HfTiSb (#129), neutral titanium vacancy defect, 24-atom simulation cell, with respect to the elemental phases
functional: MACE-MPA-0 (machine-learned potential)
defect formation enthalpy ΔH$_{f}$: 1.3 eV

ordered In$_{0.8}$Ga$_{0.2}$As$_{0.4}$Sb$_{0.6}$ (#44), (100)-oriented surface, film thickness 4.4 Å
functional: HSE06 hybrid DFT
electron affinity χ: 3.7 eV

ZrTaC (#12), (110)-oriented surface, film thickness 6.1 Å
functional: HSE06 hybrid DFT
theoretical band gap: 0.0 eV

BaMgS$_{2}$O$_{8}$ (#148), selenium atom occupying a sulfur lattice site, substitution level 1/8
functional: GW (G₀W₀@r2SCAN)
theoretical largest spacing between adjacent energy levels near the Fermi level: 8.690 eV
theoretical energy separation between the highest filled and lowest empty states: 8.690 eV

ordered In$_{0.25}$Ga$_{0.75}$Se$_{0.875}$S$_{0.125}$ (#8)
functional: PET-OMat-S+D3(BJ) (machine-learned potential)
remark: without LO-TO splitting
highest Γ-point phonon frequency: 305 cm-1

Ta3Mo4 (R-3m), (10-11) surface, 11.4 Å film
functional: r2SCAN meta-GGA
E$_{surf}$: 3.4 J m-2

Ba$_{2}$YPdO$_{6}$ (#225), scandium atom occupying an yttrium lattice site, substitution level 1/4
functional: HSE06 hybrid DFT
remark: doubtful: the cells may be in different spin or electronic states, so their differences needn't come from the stated change
substitutional energy: -0.2 eV

ZrF$_{4}$ (#68)
functional: HSE06+D3
cell parameter a: 4.981 angstrom
unit-cell edge length b: 9.998 angstrom
lattice parameter c: 4.974 angstrom
crystallographic density D$_{x}$: 4.484 g/cm³
average nearest-neighbor distance: 2.112 angstrom
avg. interlayer spacing: 4.999 angstrom
measured: ZrF4 (C2/c): density 4.6 g/cm³ (289 K)